First-principles data

We ran EV93 on ZnRbI3 in C2/m, monoclinic and found that its mean electron effective mass is 0.50 m_e.
When a neutral Zr vacancy defect (Vac_Zr) in ZrHf3Mg3 in P63/m, hexagonal (simulation box of 28 atoms) is calculated with DFT (r2SCAN), the density of states within about 0.4 eV of the Fermi level is 0.828 states/eV per atom.
We ran PET-MAD-S 1.6 (machine-learned potential) on Pd3IrAs8(0001) surface in R-3, rhombohedral (6.9 Å thick) (remark: doubtful: the cells may differ in a second way, such as a distortion that only some of them made, so their differences needn't come from the stated change) and found that its surface energy is 1.4 J/m2.
We ran HSEsol on Ti3ZrN in Pm-3m, cubic and found that its density of states within about 0.4 eV of the Fermi level is 0.736 states/eV per atom.
When the (010) surface of Cr4N in Fdd2 (9.2 Å film) is calculated with DFT (r2SCAN), the density of states within about 0.2 eV of the Fermi level is 0.858 states/eV per atom.
When neutral Al on the As site (Al_As) in Al2Ga2P3As in Cmm2, orthorhombic (relative to the pure elements, supercell of 32 atoms) is calculated with MS-PBEl (remark: doubtful: it includes the strain energy of another functional's geometry), the formation energy is 3.7 eV.
We ran r2SCAN+D4 on the (110) surface of Sr5N2Se2 in C2/m (9.2 Å film) and found that its electron affinity is 2.6 eV.
We ran hybrid DFT (HSE06) on LaTeO4F in C2/m and found that its lattice constant a is 9.858 Å, its lattice constant b is 7.670 Å and its lattice constant c is 7.266 Å.
We ran DFT (r2SCAN) on a Zn atom occupying a Ge lattice site (Zn_Ge) (site 1 of 2) in alpha-germanium nitride (on 1 of 12 sublattice sites) and found that its lattice constant a is 8.257 Å, its lattice constant c is 5.975 Å, its mean distance from the doped site to its 4 nearest neighbours is 1.938 Å and its change in volume per atom is 1.557 %.
When H substituting for O (next to 2 Zr) in Pb2ZrTiO6 in Cm (1 in 18) is calculated with optPBE-vdW (remark: doubtful), the net spin moment of the cell is 0.110 μB and the largest spin moment on one atom is 0.178 μB.
We ran HISS+SOC on PtSrO3(110) surface in Cmcm, orthorhombic (9.2 Å thick) and found that its ionization energy is 6.3 eV.
When Ni2MoTi3 in P4/mmm, tetragonal is calculated with PET-OMat-S (machine-learned potential), the volume is 14 Å³/atom.
We ran BLYP on a thin film exposing the (010) face of La2C2O (film thickness ~9 Å, plane indexed on the ordered lattice) and found that its density of states within about 0.2 eV of the Fermi level is 0.259 states/eV per atom.
We ran DFT (PBEsol) on V2Ti2MoC5 in R3m and found that its density of states within about 0.4 eV of the Fermi level is 0.445 states/eV per atom.
We ran DFT (PBEsol) on anticotunnite lithium sulfide and found that its computed band gap is 3.8 eV.
When a neutral As vacancy defect (Vac_As) (site 2 of 3) in AlGa5P3As3 in P3m1, trigonal (simulation box of 36 atoms) is calculated with DFT (r2SCAN), the computed gap between filled and empty levels is 0.000 eV.